DFT results

- SiGe7 (P-43m), +2% biaxial strain in the (110) plane: AM05 E(ε) − E(0) 8.110 meV/atom, avg. in-plane stress (+ = tension) 2.808 GPa
- 2H-silver cobalt oxide (P6_3/mmc), under biaxial strain of +2.25% in the (0001) plane, other dimensions fixed: DFT-r2SCAN (remark: without LO-TO splitting) highest Γ-point phonon frequency 650 cm-1